Simulation summary

We ran r2SCAN on HoCoGa (space group Pnma) and found that its states at the Fermi level per eV per atom of its element (Ho 5d) is 0.61, its states at the Fermi level per eV per atom of its element (Co 3d) is 0.71, its states at the Fermi level per eV per atom of its element (Ga 4s) is 0.026 and its states at the Fermi level per eV per atom of its element (Ga 4p) is 0.37.
We ran r2SCAN on Ni$_2$CuIn (space group I4/mmm) and found that its states at the Fermi level per eV per atom of its element (Ni 3d) is 0.37, its states at the Fermi level per eV per atom of its element (Cu 3d) is 0.11, its states at the Fermi level per eV per atom of its element (In 5s) is 0.048 and its states at the Fermi level per eV per atom of its element (In 5p) is 0.25.
We ran r2SCAN+rVV10 on HoInTe$_2$ (space group R$\bar{3}$m) and found that its states at the Fermi level per eV per atom of its element (Ho 5d) is 0.056, its states at the Fermi level per eV per atom of its element (In 5s) is 0.001, its states at the Fermi level per eV per atom of its element (In 5p) is 0.001, its states at the Fermi level per eV per atom of its element (Te 5s) is 0.00 and its states at the Fermi level per eV per atom of its element (Te 5p) is 0.003.
When Ta8Mn (space group I4/mmm) is calculated with r2SCAN, the states at the Fermi level per eV per atom of its element (Ta 5d) is 0.90 and the states at the Fermi level per eV per atom of its element (Mn 3d) is 1.13.
When Sr2Ir2Cu (space group Immm) is calculated with r2SCAN, the states at the Fermi level per eV per atom of its element (Sr 4d) is 0.17, the states at the Fermi level per eV per atom of its element (Ir 5d) is 0.40 and the states at the Fermi level per eV per atom of its element (Cu 3d) is 0.047.
We ran r2SCAN on Ba$_2$Pd$_4$AlSn (space group P$\bar{3}$m1) and found that its states at the Fermi level per eV per atom of its element (Ba 5d) is 0.48, its states at the Fermi level per eV per atom of its element (Pd 4d) is 0.25, its states at the Fermi level per eV per atom of its element (Al 3p) is 0.67, its states at the Fermi level per eV per atom of its element (Sn 5s) is 0.042 and its states at the Fermi level per eV per atom of its element (Sn 5p) is 0.85.
When ThP$_2$ (space group Pnma) is calculated with r2SCAN, the states at the Fermi level per eV per atom of its element (Th 6d) is 0.073, the states at the Fermi level per eV per atom of its element (Th 5f) is 0.054 and the states at the Fermi level per eV per atom of its element (P 3p) is 0.082.
We ran r2SCAN on Ti$_5$AuGa$_2$ (space group I4/mcm) and found that its states at the Fermi level per eV per atom of its element (Ti 3d) is 0.81, its states at the Fermi level per eV per atom of its element (Au 5d) is 0.084, its states at the Fermi level per eV per atom of its element (Ga 4s) is 0.010 and its states at the Fermi level per eV per atom of its element (Ga 4p) is 0.15.
We ran r2SCAN on CoRu$_4$Ir$_4$ (space group I4/mmm) and found that its states at the Fermi level per eV per atom of its element (Co 3d) is 1.03, its states at the Fermi level per eV per atom of its element (Ru 4d) is 0.92 and its states at the Fermi level per eV per atom of its element (Ir 5d) is 0.70.
When Ti$_2$NbZn$_3$ (space group P4/mmm) is calculated with r2SCAN, the states at the Fermi level per eV per atom of its element (Ti 3d) is 0.82, the states at the Fermi level per eV per atom of its element (Nb 4d) is 0.75 and the states at the Fermi level per eV per atom of its element (Zn 3d) is 0.015.
We ran r2SCAN on ScHf$_2$Co (space group Pnma) and found that its states at the Fermi level per eV per atom of its element (Sc 3d) is 0.66, its states at the Fermi level per eV per atom of its element (Hf 5d) is 0.82 and its states at the Fermi level per eV per atom of its element (Co 3d) is 0.51.
We ran r2SCAN on NiIrSi (space group Pnma) and found that its states at the Fermi level per eV per atom of its element (Ni 3d) is 0.93, its states at the Fermi level per eV per atom of its element (Ir 5d) is 0.67 and its states at the Fermi level per eV per atom of its element (Si 3p) is 0.22.